{"compound": "Cl adatom on clean Ni(111)", "system": "coverage of 1.20 nm⁻²", "method": "vdW-DF2", "remark": "the same calculation in r2SCAN+rVV10 missed its lab check", "adsorbate binding energy E_b (more negative = stronger binding) [eV]": -3.09, "binding energy relative to ½ Cl₂ (negative = more stable than ½ Cl₂) [eV]": -1.95}
{"compound": "thiophene adsorbed on amorphous SiO2 with 4.1 Si-CH3 per nm²", "system": "adsorbed without dissociation, 0.69/nm²", "method": "RPBE-D3//r²SCAN+rVV10", "remark": "not checked against measurements; one small patch, and a learned potential made the glass", "adsorbate binding energy E_b (more negative = stronger binding) [eV]": -0.56}
{"compound": "CO on clean α-Al₂O₃(0001)", "system": "adsorbed without dissociation, 0.73/nm²", "method": "RPBE-D3//r²SCAN+rVV10", "adsorbate binding energy E_b (more negative = stronger binding) [eV]": -0.63}
{"compound": "CH₂CHCCH adsorbate on Ir(211)", "method": "optB88-vdW//rev-vdW-DF2", "remark": "the same calculation in rev-vdW-DF2 missed its lab check", "adsorption energy ΔE_ads (exothermic negative) [eV]": -3.96, "formation energy (reference species: CH₄(g), H₂(g)) [eV]": 2.83}